Relaxed structures from a DFT study of acetylacetone (enol) adsorbed on bare ZrN(100)

They can include metastable forms and reference structures, such as a clean host or a free molecule. Learned potentials proposed many of the starting structures, and made any amorphous part.

A slab (C5H8N52O2Zr52), relaxed in r2SCAN+rVV10 with the first 52 atoms held:
119
Lattice="11.6696 0 0 0 11.6696 0 0 0 28" pbc="T T F"
N 0 0 5
Zr 2.244 0.449 5
N 4.488 0.898 5
Zr 6.732 1.347 5
N 8.977 1.795 5
Zr 11.221 2.244 5
N 1.795 2.693 5
Zr 4.04 3.142 5
N 6.284 3.591 5
Zr 8.528 4.04 5
N 10.772 4.488 5
Zr 1.347 4.937 5
N 3.591 5.386 5
Zr 5.835 5.835 5
N 8.079 6.284 5
Zr 10.323 6.732 5
N 0.898 7.181 5
Zr 3.142 7.63 5
N 5.386 8.079 5
Zr 7.63 8.528 5
N 9.874 8.977 5
Zr 0.449 9.425 5
N 2.693 9.874 5
Zr 4.937 10.323 5
N 7.181 10.772 5
Zr 9.425 11.221 5
Zr 0 0 7.289
N 2.244 0.449 7.289
Zr 4.488 0.898 7.289
N 6.732 1.347 7.289
Zr 8.977 1.795 7.289
N 11.221 2.244 7.289
Zr 1.795 2.693 7.289
N 4.04 3.142 7.289
Zr 6.284 3.591 7.289
N 8.528 4.04 7.289
Zr 10.772 4.488 7.289
N 1.347 4.937 7.289
Zr 3.591 5.386 7.289
N 5.835 5.835 7.289
Zr 8.079 6.284 7.289
N 10.323 6.732 7.289
Zr 0.898 7.181 7.289
N 3.142 7.63 7.289
Zr 5.386 8.079 7.289
N 7.63 8.528 7.289
Zr 9.874 8.977 7.289
N 0.449 9.425 7.289
Zr 2.693 9.874 7.289
N 4.937 10.323 7.289
Zr 7.181 10.772 7.289
N 9.425 11.221 7.289
Zr 0.448 9.423 9.55
Zr 2.242 0.431 9.587
N 4.483 0.894 9.613
Zr 6.732 1.346 9.585
N 8.982 1.786 9.614
Zr 11.225 2.243 9.586
N 1.798 2.688 9.614
Zr 4.04 3.138 9.582
N 6.286 3.591 9.605
Zr 8.533 4.042 9.585
N 10.776 4.497 9.614
Zr 1.345 4.943 9.581
N 3.59 5.394 9.613
Zr 5.839 5.835 9.585
N 8.088 6.289 9.613
Zr 10.332 6.75 9.587
N 0.902 7.188 9.645
Zr 3.131 7.644 9.577
N 5.385 8.081 9.62
Zr 7.642 8.53 9.576
N 2.681 9.87 9.64
Zr 4.924 10.32 9.581
N 7.182 10.769 9.616
Zr 9.435 11.208 9.577
N 11.667 11.663 9.64
N 9.876 8.976 9.653
N 0.419 9.433 11.681
Zr 4.489 0.899 11.78
Zr 8.979 1.804 11.774
Zr 1.795 2.696 11.775
Zr 6.288 3.59 11.774
Zr 10.777 4.485 11.777
Zr 3.601 5.378 11.773
Zr 8.079 6.278 11.777
Zr 5.387 8.077 11.775
Zr 7.176 10.776 11.772
Zr 0.01 11.66 11.847
N 2.249 0.449 11.904
N 6.734 1.346 11.92
N 11.224 2.238 11.928
N 4.042 3.138 11.918
N 8.531 4.043 11.923
N 1.353 4.947 11.915
N 5.839 5.835 11.92
N 10.332 6.738 11.905
Zr 0.919 7.185 11.886
N 3.161 7.617 11.862
N 7.636 8.532 11.898
Zr 2.679 9.87 11.94
N 4.929 10.318 11.922
N 9.417 11.228 11.851
Zr 9.875 8.986 11.97
O 1.007 7.998 14.027
O 10.347 9.254 14.036
C 1.719 9.323 14.106
H 0.062 8.211 14.219
C 11.047 10.342 14.436
H 9.353 11.66 14.43
C 0.75 10.383 14.452
H 3.495 8.362 14.865
H 1.192 11.274 14.893
C 10.21 11.418 15.069
C 2.801 9.155 15.158
H 10.784 0.655 15.269
H 3.378 10.081 15.257
H 9.805 11.049 16.017
H 2.398 8.899 16.149

A slab (C5H8N52O2Zr52), relaxed in rev-vdW-DF2 with the first 52 atoms held:
119
Lattice="11.6754 0 0 0 11.6754 0 0 0 28.014" pbc="T T F"
N 0 0 5.003
Zr 2.245 0.449 5.003
N 4.49 0.898 5.003
Zr 6.735 1.348 5.003
N 8.982 1.796 5.003
Zr 11.227 2.245 5.003
N 1.796 2.694 5.003
Zr 4.042 3.144 5.003
N 6.287 3.593 5.003
Zr 8.532 4.042 5.003
N 10.777 4.49 5.003
Zr 1.348 4.939 5.003
N 3.593 5.389 5.003
Zr 5.838 5.838 5.003
N 8.083 6.287 5.003
Zr 10.328 6.735 5.003
N 0.898 7.185 5.003
Zr 3.144 7.634 5.003
N 5.389 8.083 5.003
Zr 7.634 8.532 5.003
N 9.879 8.982 5.003
Zr 0.449 9.43 5.003
N 2.694 9.879 5.003
Zr 4.939 10.328 5.003
N 7.185 10.777 5.003
Zr 9.43 11.227 5.003
Zr 0 0 7.293
N 2.245 0.449 7.293
Zr 4.49 0.898 7.293
N 6.735 1.348 7.293
Zr 8.982 1.796 7.293
N 11.227 2.245 7.293
Zr 1.796 2.694 7.293
N 4.042 3.144 7.293
Zr 6.287 3.593 7.293
N 8.532 4.042 7.293
Zr 10.777 4.49 7.293
N 1.348 4.939 7.293
Zr 3.593 5.389 7.293
N 5.838 5.838 7.293
Zr 8.083 6.287 7.293
N 10.328 6.735 7.293
Zr 0.898 7.185 7.293
N 3.144 7.634 7.293
Zr 5.389 8.083 7.293
N 7.634 8.532 7.293
Zr 9.879 8.982 7.293
N 0.449 9.43 7.293
Zr 2.694 9.879 7.293
N 4.939 10.328 7.293
Zr 7.185 10.777 7.293
N 9.43 11.227 7.293
Zr 2.243 0.431 9.591
N 4.487 0.895 9.619
Zr 6.736 1.347 9.586
N 8.986 1.789 9.618
Zr 11.231 2.242 9.588
N 1.798 2.691 9.619
Zr 4.042 3.14 9.583
N 6.289 3.593 9.611
Zr 8.537 4.045 9.586
N 10.781 4.497 9.62
Zr 1.346 4.947 9.583
N 3.592 5.395 9.618
Zr 5.841 5.839 9.586
N 8.092 6.292 9.618
Zr 10.337 6.755 9.592
N 0.902 7.192 9.643
Zr 3.132 7.647 9.582
N 5.388 8.085 9.623
Zr 7.646 8.534 9.579
Zr 0.449 9.428 9.554
N 2.683 9.875 9.639
Zr 4.926 10.325 9.585
N 7.185 10.775 9.619
Zr 9.44 11.213 9.582
N 11.673 11.669 9.639
N 9.881 8.981 9.652
N 0.42 9.438 11.691
Zr 4.492 0.898 11.786
Zr 8.984 1.803 11.778
Zr 1.796 2.696 11.781
Zr 6.291 3.591 11.78
Zr 10.783 4.49 11.783
Zr 3.602 5.382 11.778
Zr 8.084 6.284 11.783
Zr 5.389 8.082 11.78
Zr 7.18 10.781 11.777
Zr 0.011 11.664 11.849
N 2.251 0.451 11.91
N 6.738 1.347 11.919
N 11.229 2.241 11.927
N 4.045 3.14 11.917
N 8.536 4.045 11.92
N 1.354 4.948 11.916
N 5.843 5.837 11.918
N 10.337 6.74 11.91
Zr 0.919 7.191 11.888
N 3.164 7.62 11.869
N 7.639 8.536 11.901
Zr 2.68 9.875 11.936
N 4.933 10.324 11.925
N 9.421 11.236 11.859
Zr 9.88 8.991 11.969
O 0.996 7.993 14.038
O 10.352 9.255 14.044
C 1.717 9.316 14.116
H 0.036 8.218 14.217
H 9.354 0.011 14.449
C 11.055 10.355 14.438
C 0.759 10.389 14.453
H 3.51 8.35 14.86
H 1.212 11.285 14.893
C 10.218 11.429 15.086
C 2.812 9.148 15.16
H 10.8 0.662 15.297
H 3.391 10.081 15.258
H 9.81 11.048 16.038
H 2.412 8.887 16.159

A slab (C5H8N52O2Zr52), relaxed in vdW-DF2 with the first 52 atoms held:
119
Lattice="11.9497 0 0 0 11.9497 0 0 0 28.672" pbc="T T F"
N 0 0 5.12
Zr 2.298 0.46 5.12
N 4.596 0.92 5.12
Zr 6.894 1.379 5.12
N 9.192 1.838 5.12
Zr 11.49 2.298 5.12
N 1.838 2.758 5.12
Zr 4.137 3.217 5.12
N 6.435 3.677 5.12
Zr 8.733 4.137 5.12
N 11.03 4.596 5.12
Zr 1.379 5.056 5.12
N 3.677 5.515 5.12
Zr 5.975 5.975 5.12
N 8.273 6.435 5.12
Zr 10.571 6.894 5.12
N 0.92 7.353 5.12
Zr 3.217 7.813 5.12
N 5.515 8.273 5.12
Zr 7.813 8.733 5.12
N 10.111 9.192 5.12
Zr 0.46 9.651 5.12
N 2.758 10.111 5.12
Zr 5.056 10.571 5.12
N 7.353 11.03 5.12
Zr 9.651 11.49 5.12
Zr 0 0 7.464
N 2.298 0.46 7.464
Zr 4.596 0.92 7.464
N 6.894 1.379 7.464
Zr 9.192 1.838 7.464
N 11.49 2.298 7.464
Zr 1.838 2.758 7.464
N 4.137 3.217 7.464
Zr 6.435 3.677 7.464
N 8.733 4.137 7.464
Zr 11.03 4.596 7.464
N 1.379 5.056 7.464
Zr 3.677 5.515 7.464
N 5.975 5.975 7.464
Zr 8.273 6.435 7.464
N 10.571 6.894 7.464
Zr 0.92 7.353 7.464
N 3.217 7.813 7.464
Zr 5.515 8.273 7.464
N 7.813 8.733 7.464
Zr 10.111 9.192 7.464
N 0.46 9.651 7.464
Zr 2.758 10.111 7.464
N 5.056 10.571 7.464
Zr 7.353 11.03 7.464
N 9.651 11.49 7.464
Zr 2.298 0.435 9.821
Zr 6.892 1.379 9.816
Zr 11.495 2.297 9.815
Zr 4.136 3.211 9.813
Zr 8.736 4.141 9.815
Zr 1.378 5.064 9.81
Zr 5.979 5.975 9.815
Zr 10.581 6.92 9.82
Zr 3.202 7.832 9.811
Zr 7.832 8.736 9.809
Zr 0.457 9.647 9.792
Zr 5.037 10.567 9.816
Zr 9.661 11.47 9.812
N 4.591 0.914 9.864
N 9.196 1.829 9.861
N 1.841 2.752 9.864
N 6.436 3.677 9.853
N 11.034 4.607 9.866
N 3.677 5.523 9.861
N 8.283 6.441 9.865
N 0.923 7.359 9.883
N 5.516 8.274 9.871
N 10.111 9.192 9.895
N 2.747 10.107 9.877
N 7.352 11.027 9.865
N 11.946 11.944 9.873
N 0.433 9.668 11.959
Zr 0.009 0.003 12.112
Zr 4.593 0.917 12.081
Zr 9.192 1.849 12.067
Zr 1.837 2.763 12.073
Zr 6.438 3.674 12.073
Zr 11.036 4.59 12.074
Zr 3.69 5.506 12.067
Zr 8.272 6.428 12.075
N 3.238 7.802 12.131
Zr 5.514 8.272 12.071
Zr 7.348 11.036 12.068
N 9.643 11.498 12.129
N 2.297 0.453 12.184
N 6.893 1.378 12.187
N 11.49 2.294 12.198
N 4.139 3.213 12.185
N 8.735 4.14 12.189
N 1.387 5.068 12.186
N 5.981 5.973 12.186
N 10.581 6.903 12.174
Zr 0.946 7.347 12.177
N 7.827 8.737 12.171
N 5.041 10.563 12.199
Zr 10.116 9.198 12.304
Zr 2.737 10.103 12.255
O 1.095 8.136 14.366
O 10.606 9.455 14.368
C 1.784 9.55 14.498
H 0.174 8.262 14.682
C 11.33 10.511 14.874
C 0.756 10.553 14.902
H 9.661 11.889 14.923
H 3.57 8.589 15.286
H 1.181 11.423 15.398
C 2.85 9.355 15.586
C 10.476 11.555 15.573
H 3.4 10.291 15.736
H 11.063 0.471 15.886
H 10.014 11.11 16.461
H 2.42 9.055 16.552
